{"formula": "LaAuO3", "sg": "#62", "xc": "G0W0 with the Bethe-Salpeter equation (from r²SCAN)", "energy of the lowest-lying direct excitonic state at the G₀W₀+BSE level [eV]": 2.14, "calculated electron–hole binding energy counted in the optical gap E_opt [eV]": 0.66}
{"formula": "CsMgAlF6", "sg": "#74", "xc": "G0W0 with the Bethe-Salpeter equation (from r²SCAN)", "energy of the lowest-lying direct excitonic state at the G₀W₀+BSE level [eV]": 10.79, "calculated electron–hole binding energy counted in the optical gap E_opt [eV]": 1.50}
{"formula": "CaThNb2O8", "sg": "#5", "xc": "G0W0 with the Bethe-Salpeter equation (from r²SCAN)", "energy of the lowest-lying direct excitonic state at the G₀W₀+BSE level [eV]": 5.01, "calculated electron–hole binding energy counted in the optical gap E_opt [eV]": 0.91}
{"formula": "C28H26O4N8S14", "sg": "#2", "xc": "G0W0 with the Bethe-Salpeter equation (from r²SCAN)", "energy of the lowest-lying direct excitonic state at the G₀W₀+BSE level [eV]": 2.70, "calculated electron–hole binding energy counted in the optical gap E_opt [eV]": 0.85, "binding energy of the lowest-lying singlet exciton with one-shot GW energies [eV]": 0.85}